Calculated properties

At the PBE level, the (001) facet of orthorhombic ZrTa₂C₃ [Immm] (slab thickness = 19.3 Å) shows a density of states within about 0.2 eV of the Fermi level of 0.307 states/eV per atom.

At the r2SCAN+rVV10 level, the (101) facet of tetragonal SrNi₂Ge₂ [I4/mmm] (slab thickness = 11.5 Å) shows a density of states within about 0.2 eV of the Fermi level of 0.628 states/eV per atom.

According to r²SCAN, the (100) surface of HfZrN [Pmn21] (8.2 Å film) has a density of states within about 0.2 eV of the Fermi level of 0.700 states/eV per atom.

At the PBE+D3(BJ) level, a freestanding sheet of 2H-tantalum disulphide [P6₃/mmc] (2-layer) shows a density of states within about 0.2 eV of the Fermi level of 0.738 states/eV per atom.

According to PBE, fcc copper has a density of states within about 0.2 eV of the Fermi level of 0.306 states/eV per atom and a mean Fermi velocity of 10.79 10⁵ m/s.

According to r²SCAN, the (100) surface of Mo2Re [Fmmm] (6.2 Å film) has a density of states within about 0.2 eV of the Fermi level of 0.575 states/eV per atom.

According to PBE, the (010) facet of orthorhombic NbW [Cmmm] (slab thickness = 6.8 Å) (remark: doubtful) has a density of states within about 0.2 eV of the Fermi level of 0.950 states/eV per atom.

At the PBE+D3(BJ) level, a freestanding sheet of hexagonal niobium(IV) selenide (NbSe₂) [P6₃/mmc] (1 ML) shows a density of states within about 0.2 eV of the Fermi level of 0.886 states/eV per atom.

According to PBE, the (010) surface of TaWO4 [Cmmm] (3.5 Å film) (remark: doubtful) has a density of states within about 0.2 eV of the Fermi level of 0.473 states/eV per atom.

According to PBE, the (112̄0) facet of hexagonal WSiC₂ [P6₃mc] (slab thickness = 6.2 Å) has a density of states within about 0.2 eV of the Fermi level of 0.395 states/eV per atom.

At the r2SCAN+rVV10 level, the (100) facet of orthorhombic AgInCuSn [Pmn2₁] (slab thickness = 4.1 Å) (remark: doubtful) shows a density of states within about 0.2 eV of the Fermi level of 0.412 states/eV per atom.

At the rev-vdW-DF2 level, a sheet of MgSiTe3 [R3m] (1 layer) shows a density of states within about 0.2 eV of the Fermi level of 0.440 states/eV per atom.

At the LDA level, a freestanding sheet of tetragonal iron monoselenide (FeSe) [P4/nmm] (4-layer) (remark: doubtful) shows a density of states within about 0.2 eV of the Fermi level of 0.741 states/eV per atom.

At the WC level, the (001) facet of α-tungsten silicide (slab thickness = 11.7 Å) shows a density of states within about 0.2 eV of the Fermi level of 0.517 states/eV per atom.

At the PBE level, the (001) surface of Ni3Al4 [C2/m] (4.6 Å film) shows a density of states within about 0.2 eV of the Fermi level of 0.649 states/eV per atom.

At the PBE level, rhombohedral RuCuAl₄ [R3̄m] shows a density of states within about 0.2 eV of the Fermi level of 0.374 states/eV per atom.

At the PBE level, a freestanding sheet of monoclinic MoReS₄ [Pm] (1 ML) shows a density of states within about 0.2 eV of the Fermi level of 0.509 states/eV per atom.

According to LDA, the (110) facet of cubic MgCuSn [F4̄3m] (slab thickness = 6.5 Å) (remark: doubtful) has a density of states within about 0.2 eV of the Fermi level of 0.404 states/eV per atom.

According to revPBE, the (101) facet of tetragonal LaCo₂Ge₂ [I4/mmm] (slab thickness = 11.4 Å) has a density of states within about 0.2 eV of the Fermi level of 0.974 states/eV per atom.

At the PBE level, the (100) facet of monoclinic CoPd [C2/m] (slab thickness = 4.4 Å) shows a density of states within about 0.2 eV of the Fermi level of 1.363 states/eV per atom, a spin polarisation near the Fermi level of -75.47 % and a largest spin moment on one atom of 2.040 μB.

According to r²SCAN, the (100) facet of D022 titanium trialuminide (slab thickness = 3.8 Å) has a density of states within about 0.2 eV of the Fermi level of 0.988 states/eV per atom.

According to r²SCAN, the (110) facet of tetragonal Ni₂Au₃Al₃ [P4mm] (slab thickness = 4.6 Å) has a density of states within about 0.2 eV of the Fermi level of 0.536 states/eV per atom.

According to WC, the (112̄0) facet of hexagonal HfZr [P6̄m2] (slab thickness = 7.9 Å) (remark: doubtful) has a density of states within about 0.2 eV of the Fermi level of 0.918 states/eV per atom.

According to LDA, a freestanding sheet of orthorhombic lanthanum tritelluride (LaTe₃) [Cmcm] (2-layer) (remark: doubtful) has a density of states within about 0.2 eV of the Fermi level of 0.255 states/eV per atom.

According to PBE, trigonal CaZn₂Sb₂ [P3̄m1] (remark: doubtful) has a density of states within about 0.2 eV of the Fermi level of 0.040 states/eV per atom.

According to r2SCAN+rVV10, the (100) facet of tetragonal LaRhGe₃ [I4mm] (slab thickness = 8.8 Å) has a density of states within about 0.2 eV of the Fermi level of 0.460 states/eV per atom.

According to LDA, rhombohedral Ge₂RhVTe₆ [R3] has a density of states within about 0.2 eV of the Fermi level of 0.473 states/eV per atom, a spin polarisation near the Fermi level of 81.21 % and a largest spin moment on one atom of 1.825 μB.

At the LDA level, Au2AgSn [P-6m2] shows a density of states within about 0.2 eV of the Fermi level of 0.444 states/eV per atom, a mean Fermi velocity of 8.550 10⁵ m/s, an elastic constant C11 of 99.59 GPa, an elastic constant C12 of 112.0 GPa, an elastic constant C13 of 104.4 GPa and an elastic constant C33 of 145.2 GPa.

At the PBEsol level, tetragonal Ru₂Al₃ [I4/mmm] shows a density of states within about 0.2 eV of the Fermi level of 0.261 states/eV per atom.

At the rev-vdW-DF2 level, the (010) facet of monoclinic FeNiB₂ [P2₁/m] (slab thickness = 6.0 Å) (remark: doubtful) shows a density of states within about 0.2 eV of the Fermi level of 0.480 states/eV per atom.

At the rev-vdW-DF2 level, a freestanding sheet of monoclinic Hf₃S₂Se₂Te₂ [C2/m] (1 ML) (remark: doubtful: the average over energy may be far from the value at the Fermi level itself, and can even change the other way) shows a density of states within about 0.2 eV of the Fermi level of 0.094 states/eV per atom.

At the PBEsol level, the (0001) facet of hexagonal vanadium disilicide (slab thickness = 8.4 Å) shows a density of states within about 0.2 eV of the Fermi level of 0.673 states/eV per atom, a spin polarisation near the Fermi level of -6.96 % and a largest spin moment on one atom of 0.826 μB.